Compound & Space group & System & Functional & Remark & Result \\
\hline
theta-Al2O3 & C2/m & N on O's site next to Si on Al's site, charge +1, spin 1/2, on the Al site with 4 O at a mean 1.77 Å and the O site with 3 Al at a mean 1.79 Å, about C1 symmetry, nucleus: O with 1 Si at 1.64 Å and 2 Al at 1.97 to 1.98 Å, 2.69 Å from the atom with the most spin & HSE06 & - & ¹⁷O isotropic hyperfine coupling constant -3.06 MHz; A_dip(¹⁷O) (A∥ = A_iso + 2A_dip) -3.97 MHz; ∫(ρ↑ − ρ↓) dV over the atom's Voronoi cell 0.020 electrons; s contribution to the site's PAW-sphere spin magnetisation 0.001 electrons; local p-channel spin population (PAW-sphere projection) 0.017 electrons \\
monoclinic zirconium oxide & - & Ti–vacancy defect pair (Ti_{Zr}–V_{O}), charge 0, spin 1, on the O site with 3 Zr at a mean 2.09 Å, about C1 symmetry, nucleus: O with 4 Zr at 2.10 to 2.28 Å, 4.92 Å from the atom with the most spin & r2SCAN on HSE06 geometries & in a test radical the isotropic part was over 25% off the all-electron value & ¹⁷O isotropic hyperfine coupling constant -2.97 MHz; A_dip(¹⁷O) (A∥ = A_iso + 2A_dip) -0.61 MHz \\
ferroelectric orthorhombic hafnium dioxide & - & N–N defect pair (N_{O}–N_{O}), charge +1, spin 1/2, on the O site with 3 Hf at a mean 2.10 Å and the O site with 3 Hf at a mean 2.10 Å, about C1 symmetry, nucleus: O with 4 Hf at 2.10 to 2.31 Å, 2.52 Å from the atom with the most spin & r2SCAN on HSE06 geometries & the electron may be partly the host's own; in a test radical the isotropic part was over 25% off the all-electron value & ¹⁷O isotropic hyperfine coupling constant -4.12 MHz; A_dip(¹⁷O) (A∥ = A_iso + 2A_dip) -1.69 MHz \\
ordered Hf0.5Zr0.5O2 & Pc, no. 7 & Y-for-Hf substitution, polar orthorhombic phase, Hf and Zr in alternate (001) planes, charge 0, spin 1/2, about C1 symmetry, nucleus: O with 2 Hf at 2.06 to 2.12 Å and 1 Zr at 2.18 Å, 2.7 Å from the atom with the most spin & DD-PBE0 on HSE06 geometries & a lower, rearranged state exists; the defect's images may have set the spin's place & ¹⁷O isotropic hyperfine coupling constant -6.04 MHz; A_dip(¹⁷O) (A∥ = A_iso + 2A_dip) -7.82 MHz; ¹⁷O quadrupolar coupling constant C_Q 0.94 MHz; ∫(ρ↑ − ρ↓) dV over the atom's Voronoi cell 0.044 electrons \\
MgO & Fm-3m & Al on Mg's site next to Ti on Mg's site, charge +1, spin 1, about C2v symmetry, nucleus: O with 5 Mg at 2.05 to 2.11 Å and 1 Ti at 2.17 Å, 2.17 Å from the atom with the most spin, mean of 2 alike & r2SCAN on HSE06 geometries & in a test radical the isotropic part was over 25% off the all-electron value & ¹⁷O isotropic hyperfine coupling constant -1.97 MHz; A_dip(¹⁷O) (A∥ = A_iso + 2A_dip) -1.57 MHz \\